Simulation summary

* α-cristobalite SiO₂(101) with a surface Si-H density of 4.9 nm⁻², reaction Ru(PhEt)(Et-chd) → RuC16H22(H)* (in which its Ru-C bond parts, with what it took from the surface in brackets; Ru(PhEt)(Et-chd) = (1-ethyl-1,4-cyclohexadiene)(ethylbenzene)ruthenium), surface cell area 1.63 nm², p = 10 Pa: transition-state theory on ωB97M-V//r2SCAN+rVV10 (remark: r2SCAN+rVV10 missed its lab check on sticking probabilities; a lower path may exist; the product can fall back, so it assumes a further step that takes 1 s; with estimated vibrations) log10 of the net rate per site in s⁻¹ at 150 °C, ignoring competing reactions -14.8, log10 of the net rate per site in s⁻¹ at 250 °C, ignoring competing reactions -12.1, log10 of the net rate per site in s⁻¹ at 350 °C, ignoring competing reactions -10.5, log10 of the net rate per site in s⁻¹ at 450 °C, ignoring competing reactions -10.7